DFT results

| Compound | Case | Theory | Remark | Orders of magnitude by which uptake on Ru(0001) is faster than on Si3N4 at 250 °C |
|---|---|---|---|---|
| bare Ru(0001) versus amorphous Si3N4 with surface densities of 4.3 nm⁻² NH2 and 4.3 nm⁻² NH | initial uptake of MoF6 with no inhibitor, precursor pressure at the surface 10 Pa | transition-state theory on rev-vdW-DF2//r2SCAN+rVV10 (no better than guessing on published processes) | this method missed its lab check on sticking probabilities; first steps on ideal surfaces, not a film's selectivity; one patch of a glass that a learned potential made; the slab has a lower form; this approach missed its lab check on selectivity | 2.2 |